{"formula": "a 5-atom Mg cluster on bare MgO(100)", "case": "lowest form found, unreacted with the surface", "xc": "rev-vdW-DF2", "remark": "the same calculation in r2SCAN+rVV10 missed its lab check; a larger cell may hold a lower, longer shape", "cluster binding energy per atom vs. separated adatoms on the surface (positive = bound) [eV]": 0.19, "energy to remove one atom from the cluster as an isolated adatom [eV]": 0.27, "energy per atom relative to the bulk metal [eV]": 0.82, "E_b/n relative to isolated gas-phase atoms (positive = bound) [eV]": 0.55, "energy to split into supported clusters of 3 and 2 atoms [eV]": 0.72}
{"formula": "cluster of 6 Nb atoms on Mo(110)", "case": "lowest form found, unreacted with the surface", "xc": "r2SCAN+rVV10", "remark": "this method missed its lab check", "cluster binding energy per atom vs. separated adatoms on the surface (positive = bound) [eV]": 0.59, "energy to remove one atom from the cluster as an isolated adatom [eV]": 0.96, "energy per atom relative to the bulk metal [eV]": 0.16, "E_b/n relative to isolated gas-phase atoms (positive = bound) [eV]": 6.60, "energy to split into supported clusters of 4 and 2 atoms [eV]": 0.86, "energy to split into supported clusters of 3 and 3 atoms [eV]": 1.04}
{"formula": "cluster of 4 Zn atoms on Rh(111)", "case": "lowest form found, unreacted with the surface", "xc": "r2SCAN+rVV10", "remark": "this method missed its lab check; a larger cell may hold a lower, longer shape; the slab's magnetism may be an artefact", "cluster binding energy per atom vs. separated adatoms on the surface (positive = bound) [eV]": 0.12, "energy to remove one atom from the cluster as an isolated adatom [eV]": 0.15, "energy per atom relative to the bulk metal [eV]": -0.54, "E_b/n relative to isolated gas-phase atoms (positive = bound) [eV]": 2.22, "energy to split into supported clusters of 2 and 2 atoms [eV]": 0.30}
{"formula": "Zn_3/NH-TiN(111) (full NH layer on the next N sites)", "case": "lowest form found, unreacted with the surface", "xc": "RPBE", "remark": "the same calculation in r2SCAN+rVV10 missed its lab check; an idealized termination", "cluster binding energy per atom vs. separated adatoms on the surface (positive = bound) [eV]": 0.04, "energy per atom relative to the bulk metal [eV]": 0.70, "E_b/n relative to isolated gas-phase atoms (positive = bound) [eV]": 0.04}
{"formula": "a 6-atom Sb cluster on bare Ge(100), with buckled dimers (p(2×2))", "case": "lowest form found, unreacted with the surface", "xc": "PBEsol", "remark": "the same calculation in r2SCAN+rVV10 missed its lab check; may include a change of the surface itself; the intact adatom is only metastable", "cluster binding energy per atom vs. separated adatoms on the surface (positive = bound) [eV]": 0.58, "energy to remove one atom from the cluster as an isolated adatom [eV]": 1.30}
{"formula": "Sb_3 cluster on monolayer MoSe2", "case": "lowest form found, unreacted with the surface", "xc": "r2SCAN+rVV10", "remark": "this method missed its lab check; a much lower form may have been missed", "cluster binding energy per atom vs. separated adatoms on the surface (positive = bound) [eV]": 1.68, "energy to remove one atom from the cluster as an isolated adatom [eV]": 2.39, "E_b/n relative to isolated gas-phase atoms (positive = bound) [eV]": 1.95}
{"formula": "Rh_6 on clean monoclinic ZrO2(-111)", "case": "lowest form found, unreacted with the surface", "xc": "r2SCAN+rVV10", "remark": "this method missed its lab check; rests on an intact structure that is metastable against reacting with the surface", "cluster binding energy per atom vs. separated adatoms on the surface (positive = bound) [eV]": 1.20, "energy to remove one atom from the cluster as an isolated adatom [eV]": 1.36}
{"formula": "Re_2 on a bare (110)-oriented rutile TiO2 substrate", "case": "lowest form found, unreacted with the surface", "xc": "PBEsol", "remark": "the same calculation in r2SCAN+rVV10 missed its lab check; rests on an intact structure that is metastable against reacting with the surface; depends on the slab's thickness", "cluster binding energy per atom vs. separated adatoms on the surface (positive = bound) [eV]": 1.55, "energy to remove one atom from the cluster as an isolated adatom [eV]": 3.10}
{"formula": "a 4-atom Au cluster on hydroxylated monoclinic HfO2(-111), with 2.3 terminal OH and 2.3 bridging OH per nm²", "case": "lowest form found, unreacted with the surface", "xc": "r2SCAN+rVV10", "remark": "this method missed its lab check", "cluster binding energy per atom vs. separated adatoms on the surface (positive = bound) [eV]": 1.42, "energy to remove one atom from the cluster as an isolated adatom [eV]": 2.50, "energy per atom relative to the bulk metal [eV]": 1.11, "E_b/n relative to isolated gas-phase atoms (positive = bound) [eV]": 2.70, "energy to split into supported clusters of 2 and 2 atoms [eV]": 0.70}
{"formula": "a 5-atom Co cluster on α-cristobalite SiO2(101) with 4.9 Cl per nm²", "case": "lowest form found, unreacted with the surface", "xc": "r2SCAN+rVV10", "remark": "this method missed its lab check; an atom lies within the surface; includes the cost of raising sunken adatoms to the surface; rests on an intact structure that is metastable against reacting with the surface; the heaped form may be barely stable, or a saddle", "cluster binding energy per atom vs. separated adatoms on the surface (positive = bound) [eV]": 1.54}
{"formula": "Bi_2/β-Mo2N(001) (bare surface)", "case": "lowest form found, unreacted with the surface", "xc": "r2SCAN+rVV10", "remark": "this method missed its lab check; a much lower form may have been missed; the slab's magnetism may be an artefact", "cluster binding energy per atom vs. separated adatoms on the surface (positive = bound) [eV]": -0.70, "energy to remove one atom from the cluster as an isolated adatom [eV]": -1.39, "E_b/n relative to isolated gas-phase atoms (positive = bound) [eV]": 3.49}
{"formula": "Ag_5 cluster on a 1T-SnS2 monolayer", "case": "lowest form found, unreacted with the surface", "xc": "rev-vdW-DF2", "remark": "the same calculation in r2SCAN+rVV10 missed its lab check", "cluster binding energy per atom vs. separated adatoms on the surface (positive = bound) [eV]": 0.19, "energy to remove one atom from the cluster as an isolated adatom [eV]": 0.22, "energy per atom relative to the bulk metal [eV]": 0.87, "E_b/n relative to isolated gas-phase atoms (positive = bound) [eV]": 1.90, "energy to split into supported clusters of 3 and 2 atoms [eV]": 0.97}
{"formula": "adsorbed Zn cluster of size n = 6 on an isolated MoS2 monolayer with a 1/16 fraction of S vacancies in its top S plane", "case": "lowest form found, unreacted with the surface", "xc": "PBEsol", "remark": "the same calculation in r2SCAN+rVV10 missed its lab check; each separated part has a vacancy of its own; a larger cell may hold a lower, longer shape", "cluster binding energy per atom vs. separated adatoms on the surface (positive = bound) [eV]": -0.06, "energy to remove one atom from the cluster as an isolated adatom [eV]": -0.03, "energy to split into supported clusters of 4 and 2 atoms [eV]": 0.15, "energy to split into supported clusters of 3 and 3 atoms [eV]": 0.00}
{"formula": "Ir ad-cluster of 2 atoms on Si(111) with full H termination, one H to each top Si atom", "case": "lowest form found, including any reaction with the surface", "xc": "HSE06+D3(BJ)//r2SCAN+rVV10", "remark": "the same calculation in r2SCAN+rVV10 missed its lab check; an atom lies within the surface; it reacts with the surface, and a lower structure may well be missing", "cluster binding energy per atom vs. separated adatoms on the surface (positive = bound) [eV]": 0.63}
{"formula": "a 3-atom Co cluster on bare α-MoO3(010)", "case": "lowest form found, unreacted with the surface", "xc": "PBEsol", "remark": "the same calculation in r2SCAN+rVV10 missed its lab check; an atom lies within the surface; includes the cost of raising sunken adatoms to the surface", "cluster binding energy per atom vs. separated adatoms on the surface (positive = bound) [eV]": -0.50}
{"formula": "cluster of 2 Mn atoms on Pt(111)", "case": "lowest form found, unreacted with the surface", "xc": "RPBE", "remark": "the same calculation in r2SCAN+rVV10 missed its lab check", "cluster binding energy per atom vs. separated adatoms on the surface (positive = bound) [eV]": -0.07, "energy to remove one atom from the cluster as an isolated adatom [eV]": -0.14, "E_b/n relative to isolated gas-phase atoms (positive = bound) [eV]": 3.46}
{"formula": "Mn_4 cluster on a 1T-HfS2 monolayer", "case": "lowest form found, unreacted with the surface", "xc": "PBEsol", "remark": "the same calculation in r2SCAN+rVV10 missed its lab check; its magnetic state differs between methods", "cluster binding energy per atom vs. separated adatoms on the surface (positive = bound) [eV]": -0.41, "energy to remove one atom from the cluster as an isolated adatom [eV]": -0.85, "E_b/n relative to isolated gas-phase atoms (positive = bound) [eV]": 2.99, "energy to split into supported clusters of 2 and 2 atoms [eV]": -0.22}
{"formula": "supported Re3 cluster on the bare (10-10) facet of ZnO in the wurtzite (B4) structure", "case": "lowest form found, unreacted with the surface", "xc": "rev-vdW-DF2", "remark": "the same calculation in r2SCAN+rVV10 missed its lab check; rests on an intact structure that is metastable against reacting with the surface", "cluster binding energy per atom vs. separated adatoms on the surface (positive = bound) [eV]": 2.69, "energy to remove one atom from the cluster as an isolated adatom [eV]": 3.51, "energy per atom relative to the bulk metal [eV]": 3.51, "E_b/n relative to isolated gas-phase atoms (positive = bound) [eV]": 4.57}
{"formula": "Ta_2 cluster on a 1T-PtSe2 monolayer", "case": "lowest form found, including any reaction with the surface", "xc": "r2SCAN+rVV10", "remark": "this method missed its lab check; an atom lies within the surface; it reacts with the surface, and a lower structure may well be missing", "cluster binding energy per atom vs. separated adatoms on the surface (positive = bound) [eV]": 0.47}
{"formula": "a 6-atom Zn cluster on graphene", "case": "lowest form found, unreacted with the surface", "xc": "PBEsol", "remark": "the same calculation in r2SCAN+rVV10 missed its lab check; a larger cell may hold a lower, longer shape", "cluster binding energy per atom vs. separated adatoms on the surface (positive = bound) [eV]": 0.37, "energy to remove one atom from the cluster as an isolated adatom [eV]": 0.43, "energy per atom relative to the bulk metal [eV]": 1.16, "E_b/n relative to isolated gas-phase atoms (positive = bound) [eV]": 0.42, "energy to split into supported clusters of 4 and 2 atoms [eV]": 0.63, "energy to split into supported clusters of 3 and 3 atoms [eV]": 1.10}
{"formula": "Re_5 cluster on monolayer MoTe2", "case": "lowest form found, unreacted with the surface", "xc": "r2SCAN+rVV10", "remark": "this method missed its lab check; an atom lies within the surface; includes the cost of raising sunken adatoms to the surface; rests on an intact structure that is metastable against reacting with the surface; the program warned about an electronic state", "cluster binding energy per atom vs. separated adatoms on the surface (positive = bound) [eV]": -0.45, "energy to remove one atom from the cluster as an isolated adatom [eV]": 0.66}
{"formula": "cluster of 3 Ti atoms on the bare GaN(10-10) surface", "case": "lowest form found, unreacted with the surface", "xc": "r2SCAN+rVV10", "remark": "this method missed its lab check; the intact adatom is only metastable; rests on an intact structure that is metastable against reacting with the surface", "cluster binding energy per atom vs. separated adatoms on the surface (positive = bound) [eV]": 0.10, "energy to remove one atom from the cluster as an isolated adatom [eV]": -0.03}
{"formula": "cluster of 5 Mg atoms on Ir(111)", "case": "lowest form found, unreacted with the surface", "xc": "RPBE", "remark": "the same calculation in r2SCAN+rVV10 missed its lab check", "cluster binding energy per atom vs. separated adatoms on the surface (positive = bound) [eV]": -0.08, "energy to remove one atom from the cluster as an isolated adatom [eV]": -0.09, "energy per atom relative to the bulk metal [eV]": -0.77, "E_b/n relative to isolated gas-phase atoms (positive = bound) [eV]": 2.11, "energy to split into supported clusters of 3 and 2 atoms [eV]": -0.15}
{"formula": "a 3-atom Sb cluster on bare GaAs(110)", "case": "lowest form found, unreacted with the surface", "xc": "PBEsol", "remark": "the same calculation in r2SCAN+rVV10 missed its lab check", "cluster binding energy per atom vs. separated adatoms on the surface (positive = bound) [eV]": 0.55, "energy to remove one atom from the cluster as an isolated adatom [eV]": 0.79, "E_b/n relative to isolated gas-phase atoms (positive = bound) [eV]": 2.78}